| compound | symmetry | theory | remark | result |
|---|---|---|---|---|
| UTl3I2F6 | C2/m, monoclinic | r2SCAN+U | - | effective density of states in the valence band at 300 K 2.1e+19 cm^-3; energy separation to the next valence band of the same spin 0.55 eV; separation of the valence-band edges of the two spin channels 0.01 eV |
| scandium tellurite | P6_3/m, hexagonal | r2SCAN with spin–orbit coupling | - | hole-band spin splitting 0.00 meV; coefficient α of the SOC-induced valence-band spin splitting 0.00 eV Å; conduction-band spin splitting 0.00 meV; linear spin-splitting coefficient of the conduction band 0.00 eV Å |
| Zn2Ga5Al | Immm | DFT-r2SCAN | - | stiffness matrix element C44 16.6 GPa; stiffness matrix element C55 11.1 GPa; stiffness matrix element C66 8.9 GPa |
| Ba2SnSbP | P21/m | r2SCAN+rVV10 | - | mean atomic volume 37.3 A^3/atom |
| AuSbSe | Pmn21 | r2SCAN+rVV10 | - | σ_abs/V for a small spherical nanoparticle in water at λ = 400–700 nm 15 μm²/μm³; σ_abs/V for a small spherical nanoparticle in water at λ = 700–1350 nm 3.6 μm²/μm³ |
| VMgSiO5 | P1, triclinic | DFT-HSE06 | - | calculated bandgap energy 2.94 eV |
| Rh2CaSr7O12 | R32, rhombohedral | DFT-HSE06 | - | calculated bandgap energy 1.48 eV |
| HfPd2Au | P4/mmm | DFT-r2SCAN | - | ħω_p (intraband, unscreened) 4.87 eV; lowest of the three principal unscreened plasma energies 4.22 eV; lowest plasmon energy ħω_pl 9.92 eV; fraction of incident sunlight absorbed by an opaque specimen 50 %; visible light transmittance of a 10 nm film 26 %; spectral width of the indefinite-permittivity range 0.00 eV |
| CoHPO3·H2O | Pca21 | r2SCAN+U+rVV10 | - | average partial charge on cobalt by Bader partitioning 1.48 e; average partial charge on hydrogen by Bader partitioning 0.24 e; average partial charge on phosphorus by Bader partitioning 3.67 e; average partial charge on oxygen by Bader partitioning -1.46 e |
| C8H8N2Br2 | C2/m | r2SCAN+rVV10 | - | stiffness matrix element C46 2.4 GPa |
| Pu2LaN4 | Cmc2_1, orthorhombic | DFT-HSE06 | - | calculated bandgap energy 0.95 eV |
| Ga12NiSc4 | Im-3m, cubic | DFT-r2SCAN | - | 4p orbital population per Ga atom (occupied states) 2.2; centre of gravity of the occupied Ga 4p states with respect to the Fermi energy -3.99 eV |
| Sr3Bi2 | R-3 | r2SCAN+rVV10 | - | stiffness matrix element C15 -0.3 GPa |
| Cu2Ge | I4/mmm, tetragonal | DFT-r2SCAN | elastically unstable | density 8.39 g/cm³ |
| Bi5Ca | Cmmm, orthorhombic | r2SCAN+rVV10 | - | interband imaginary permittivity ε″ at 0.5 eV 133; interband imaginary permittivity ε″ at 0.75 eV 101; interband imaginary permittivity ε″ at 1 eV 68; interband imaginary permittivity ε″ at 1.25 eV 45; interband imaginary permittivity ε″ at 1.5 eV 34; interband imaginary permittivity ε″ at 2 eV 28 |
| Al5RuFe4 | P4/mmm, tetragonal | DFT-r2SCAN | - | calculated bandgap energy 0.00 eV |
| Bi2SrBa2 | Ibam, orthorhombic | r2SCAN+rVV10 | - | hole effective mass along the b axis 0.25 mₑ; effective mass of holes in the c direction 0.36 mₑ; effective mass of holes in the a direction 1.9 mₑ |
| ZrPbLi2F8 | I-4, tetragonal | DFT-r2SCAN | - | formation energy from the elements -3.40 eV atom⁻¹ |
| Y2CuSn | P21/m | DFT-r2SCAN | - | average partial charge on yttrium by Bader partitioning 1.53 e; average partial charge on copper by Bader partitioning -1.29 e; average partial charge on tin by Bader partitioning -1.76 e |
| SnPbK2S4 | Pmn2_1, orthorhombic | r2SCAN+rVV10 | - | EFG tensor eigenvalue V_zz for K 1.40 ×10²¹ V/m²; η of the EFG at K 0.13; magnitude of the K quadrupole coupling constant 2.04 MHz; highest NQR transition frequency for K 1.02 MHz; EFG tensor eigenvalue V_zz for Pb -36.1 ×10²¹ V/m²; η of the EFG at Pb 0.48 |
| Sn4Co2La3 | C2/m, monoclinic | DFT-r2SCAN | - | NN Co–Sn separation 2.61 Å; NN La–Co separation 3.13 Å; NN La–Sn separation 3.30 Å |
| Zn2Cu2Ba | C2/c, monoclinic | DFT-r2SCAN | - | stiffness matrix element C11 81.1 GPa; stiffness matrix element C12 42.7 GPa; stiffness matrix element C13 45.4 GPa; stiffness matrix element C22 53.5 GPa; stiffness matrix element C23 53.5 GPa; stiffness matrix element C33 67.1 GPa |
| Sr3OTe2 | C2/c, monoclinic | r2SCAN+rVV10 | - | stiffness matrix element C44 24.3 GPa; stiffness matrix element C55 22.2 GPa; stiffness matrix element C66 14.0 GPa; stiffness matrix element C15 -3.6 GPa; stiffness matrix element C25 1.5 GPa; stiffness matrix element C35 -1.3 GPa |
| SnLaSi | Cmcm, orthorhombic | DFT-r2SCAN | - | spectral width of the indefinite-permittivity range 0.00 eV; mean imaginary part of the interband dielectric function from 800 to 2500 nm 26 |
| Zn7Cu5Sc | Imm2, orthorhombic | DFT-r2SCAN | - | ħω_p (intraband, unscreened) 4.55 eV; lowest of the three principal unscreened plasma energies 4.48 eV; lowest plasmon energy ħω_pl 13.00 eV; localised surface plasmon Q factor (−ε_1/ε_2) for 633 nm light 1.2; fraction of incident sunlight absorbed by an opaque specimen 27 %; visible light transmittance of a 10 nm film 33 % |
| BaRh2P2 | I4/mmm | DFT-r2SCAN | - | resistivity × MFP, worst axis 18.3 ×10⁻¹⁶ Ω m² |
| Ni2Ac2Br | R-3m, rhombohedral | r2SCAN+rVV10 | - | average atomic basin volume of actinium from Bader analysis 28.8 Å3; average atomic basin volume of nickel from Bader analysis 18.9 Å3; average atomic basin volume of bromine from Bader analysis 36.5 Å3 |
| PuFr4O5 | I4, tetragonal | r2SCAN+U | - | average atomic basin volume of francium from Bader analysis 38.8 Å3; average atomic basin volume of plutonium from Bader analysis 17.2 Å3; average atomic basin volume of oxygen from Bader analysis 17.3 Å3 |
| MoGaO4 | I4_1md, tetragonal | r2SCAN+U | - | EFG tensor eigenvalue V_zz for Ga 2.07 ×10²¹ V/m²; η of the EFG at Ga 0.06; magnitude of the Ga quadrupole coupling constant 8.57 MHz; highest NQR transition frequency for Ga 4.29 MHz; EFG tensor eigenvalue V_zz for Mo 5.81 ×10²¹ V/m²; η of the EFG at Mo 0.32 |
| BaCaLa2Pt | P4/mmm | DFT-r2SCAN | - | resistivity × MFP, worst axis 30.0 ×10⁻¹⁶ Ω m² |
| MnTl2Br4Cl | P4/mmm, tetragonal | DFT-HSE06 | - | largest magnitude of the magnetisation integrated over one Mn-centred atomic sphere 3.99 μB |
| BiPd3P | Imma, orthorhombic | DFT-r2SCAN | - | 3p orbital population per P atom (occupied states) 3.6; centre of gravity of the occupied P 3p states with respect to the Fermi energy -4.69 eV |